First-principles data

| Crystal | Case | Method | Remark | Result |
|---|---|---|---|---|
| cyclo[CH2CH2CH2CH2CHCH] on the (111) face of C54 TiSi2, Si-terminated | - | rev-vdW-DF2 | this method missed its lab check | adsorption energy (negative if bound) -0.84 eV; formation energy (against CH4(g) and H2(g)) 4.39 eV |
| NF3 on clean α-Al2O3(0001) | molecular adsorption, coverage 0.73 nm⁻² | RPBE-D3//r2SCAN+rVV10 | not checked against measurements; at best metastable, as a reacted form is lower in r2SCAN+rVV10 | adsorption energy (negative if bound) -0.34 eV |
| AlMe3 adsorbed on α-cristobalite SiO2(101) with 4.9 Si-H per nm² | molecular adsorption, coverage 0.61 nm⁻² | HSE06-D3//r2SCAN+rVV10 | not checked against measurements; counts from the monomer, though the vapour can be largely dimers | adsorption energy (negative if bound) -0.64 eV |
| HF on clean TaC(100) | molecular adsorption, coverage 0.78 nm⁻² | rev-vdW-DF2 | the same calculation in r2SCAN+rVV10 missed its lab check; at best metastable, as a reacted form is lower in r2SCAN+rVV10 | adsorption energy (negative if bound) -0.43 eV |
| SiHBr3 adsorbed on the Mo (110) facet | - | RPBE//rev-vdW-DF2 | the same calculation in rev-vdW-DF2 missed its lab check; some starts fell apart, so it may be short-lived | adsorption energy (negative if bound) 0.32 eV; formation energy (against HBr(g), SiH4(g) and H2(g)) -1.73 eV |
| Si2Cl6 on Ni/Si-terminated NiSi(111) in the presence of preadsorbed silicon (2.6 × 10¹⁴ atoms/cm²) | surface cell area 1.16 nm² | r2SCAN+rVV10//rev-vdW-DF2 | the same calculation in rev-vdW-DF2 missed its lab check on clean surfaces | adsorption energy (negative if bound) -0.55 eV; change in adsorption energy from the clean surface (positive if weaker) 0.03 eV |
| Ta(NtBu)(NEt2)3 adsorbed on hydroxylated monoclinic ZrO2(-111), with 4.5 bridging OH per nm² | coverage 0.56 per nm², intact | HSE06-D3//r2SCAN+rVV10 | not checked against measurements | adsorption energy (negative if bound) -1.85 eV |
| aluminum amidinate Al(iPr-amd)(C2H5)2 on the NiAl (110) surface terminated by aluminum and nickel | iPr-amd: N,N'-diisopropylacetamidinate | RPBE//rev-vdW-DF2 | the same calculation in rev-vdW-DF2 missed its lab check | adsorption energy (negative if bound) 0.42 eV; formation energy (against Al(s), CH4(g), NH3(g) and H2(g)) 10.99 eV |
| HF/β-Si3N4(10-10) adsorption system, bare surface | molecular adsorption, coverage 0.76 nm⁻² | RPA+rSE@PBEsol//r2SCAN+rVV10 | not checked against measurements; at best metastable, as a reacted form is lower in r2SCAN+rVV10 | adsorption energy (negative if bound) -0.60 eV |
| Ru(dmpd)2 adsorbed on Ru(0001) precovered with 10.1 H per nm² | 1.59 nm² cell, dmpd: 2,4-dimethylpentadienyl | optB88-vdW//rev-vdW-DF2 | the same calculation in rev-vdW-DF2 missed its lab check on clean surfaces; the search may have missed a lower arrangement of the layer | adsorption energy (negative if bound) -0.73 eV; change in adsorption energy from the clean surface (positive if weaker) 0.38 eV |
| H2O adsorbed on the Pt (111) facet | - | r2SCAN+rVV10//rev-vdW-DF2 | the same calculation in rev-vdW-DF2 missed its lab check | adsorption energy (negative if bound) -0.54 eV |
| cyclo[CH(SiI3)CHCHCHCH] adsorbed on Si-terminated MnP-type RhSi(011) (axes b < a < c) | - | RPBE//rev-vdW-DF2 | the same calculation in rev-vdW-DF2 missed its lab check | adsorption energy (negative if bound) -0.06 eV; formation energy (against HI(g), SiH4(g), CH4(g) and H2(g)) 4.82 eV |
| PhSH adsorbed on hydroxylated monoclinic HfO2(-111), with 2.3 terminal OH and 2.3 bridging OH per nm² | molecular adsorption, coverage 0.76 nm⁻² | r2SCAN+rVV10 | not checked against measurements | adsorption energy (negative if bound) -1.34 eV |
| CH3CH2OH adsorbed on the Cu (111) facet | - | rev-vdW-DF2 | this method missed its lab check | adsorption energy (negative if bound) -0.48 eV; formation energy (against CH4(g), H2O(g) and H2(g)) 1.18 eV |
| AlBr adsorbate on Al3Ti(110), Al-terminated | - | RPBE//rev-vdW-DF2 | the same calculation in rev-vdW-DF2 missed its lab check | adsorption energy (negative if bound) -1.79 eV; formation energy (against Al(s), HBr(g) and H2(g)) -1.48 eV |
| NH3* on the N-terminated ε-TaN(10-11) surface | - | optB88-vdW//rev-vdW-DF2 | the same calculation in rev-vdW-DF2 missed its lab check | adsorption energy (negative if bound) -1.72 eV |
| TiCl4 adsorbed on hydroxylated bixbyite In2O3(111), with 3.4 bridging OH per nm² | coverage 0.56 per nm², intact | ωB97M-V//r2SCAN+rVV10 | not checked against measurements; a bond of the surface opens | adsorption energy (negative if bound) -2.99 eV |
| MeOH adsorbed on bare TiN(100) | coverage 0.86 per nm², intact | RPBE | the same calculation in r2SCAN+rVV10 missed its lab check; the program warned about an electronic state | adsorption energy (negative if bound) -0.21 eV |
| SiHCl3/δ-Ni2Si(100) (Ni-terminated, axes b < a < c) | - | optB88-vdW//rev-vdW-DF2 | the same calculation in rev-vdW-DF2 missed its lab check; some starts fell apart, so it may be short-lived | adsorption energy (negative if bound) -1.52 eV; formation energy (against HCl(g), SiH4(g) and H2(g)) -4.01 eV |
| AlMe2(OiPr) adsorbed on hydroxylated wurtzite ZnO(10-10), with 3.0 terminal OH, 3.0 bridging OH and 3.0 H2O per nm² | coverage 0.75 per nm², intact | HSE06-D3//r2SCAN+rVV10 | not checked against measurements; counts from the monomer, though the vapour can be largely dimers | adsorption energy (negative if bound) -2.18 eV |
| C2H4 adsorbed on Al-terminated RuAl(100) precovered with 9.3 Al per nm² | 1.07 nm² cell | RPBE//rev-vdW-DF2 | the same calculation in rev-vdW-DF2 missed its lab check on clean surfaces | adsorption energy (negative if bound) -0.35 eV; change in adsorption energy from the clean surface (positive if weaker) 0.15 eV |
| SiCl4 on AlN(10-10) with full NH2 coverage of the top Al atoms and full H coverage of the top N atoms (one per atom) | molecular adsorption, coverage 1.08 nm⁻² | r2SCAN+rVV10 | not checked against measurements | adsorption energy (negative if bound) -1.01 eV |
| HCN adsorbed on Si-terminated NbSi2(10-12) | - | r2SCAN+rVV10//rev-vdW-DF2 | the same calculation in rev-vdW-DF2 missed its lab check | adsorption energy (negative if bound) -2.31 eV; formation energy (against CH4(g), NH3(g) and H2(g)) 1.28 eV |
| Rh(acac)3 adsorbed on Rh(111) precovered with 3.8 CO per nm² | 1.57 nm² cell, acac: acetylacetonate | r2SCAN+rVV10//rev-vdW-DF2 | the same calculation in rev-vdW-DF2 missed its lab check on clean surfaces; the slab's lower magnetic state isn't used | adsorption energy (negative if bound) -3.87 eV; change in adsorption energy from the clean surface (positive if weaker) -0.59 eV |